DFT results

- trigonal TaNbSiC3 [P3m1]: DFT-HSE06 energy of formation 0.03 eV per atom
- rhombohedral intermetallic BaPtCuZn [R3m]: PBEsol+SOC (remark: doubtful: it includes the strain energy of another functional's geometry) energy of formation -0.41 eV per atom
- NiCo5 [P2/m]: PET-OMat-S (machine-learned potential) lowest optical phonon at the zone centre (negative if imaginary) 122.1 cm⁻¹
- tetragonal titanium tantalum carbide (Ti4TaC4) [I4/m]: DFT-PBEsol (remark: without LO-TO splitting) top optical phonon 678 cm⁻¹
- orthorhombic ordered AuGa0.5Al0.5O2 [Pmma]: DFT-r2SCAN lowest optical phonon at the zone centre (negative if imaginary) 55.52 cm⁻¹
- γ′-TiCo3, -2.4% biaxial strain parallel to (110): DFT-r2SCAN (remark: doubtful) lowest optical phonon at the zone centre (negative if imaginary) 184.7 cm⁻¹
- rhombohedral strontium tungsten oxide (Sr3W2O9) [R-3m]: DFT-r2SCAN mean electron mass 0.79 electron masses
- trigonal AsSCl [P3m1], at the lattice parameters of SbSCl: r²SCAN+D3(BJ) lowest optical phonon at the zone centre (negative if imaginary) -79.49 cm⁻¹